Computed values

- CuAs2O6 in #12: DFT (r2SCAN) ρ_calc 5.75 g/cc, energy relative to competing phases -11 meV per atom, cohesive energy (E_coh) 4.12 eV atom⁻¹
- Zn2NiSeO6 in C2/c: r2SCAN+U (remark: the magnetic order is undecided) net spin moment 0.20 Bohr magnetons per atom
- Ta11In4 in #10: DFT (r2SCAN) B0 180 GPa
- Y2GaSi in #11: r2SCAN+rVV10 modulus of elasticity in shear 63 GPa, Young's modulus E 151 GPa